The initial uptake of (tert-butylimido)tris(dimethylamido)tantalum with no inhibitor on bare Ru(0001) versus amorphous SiO2 with 4.1 OH per nm² (precursor at 10 Pa) was studied in transition-state theory on optB88-vdW//r²SCAN+rVV10 (no better than guessing on published processes) (remark: r2SCAN+rVV10 missed its lab check on sticking probabilities; first steps on ideal surfaces, not a film's selectivity; one patch of a glass that a learned potential made; the slab has a lower form; this approach missed its lab check on selectivity; uptake on Ru(0001) may be too high), where its log10(R_Ru(0001)/R_SiO2) for uptake at 150 °C equals 0.0, its log10(R_Ru(0001)/R_SiO2) for uptake at 250 °C equals 0.0 and its log10(R_Ru(0001)/R_SiO2) for uptake at 350 °C equals 0.0.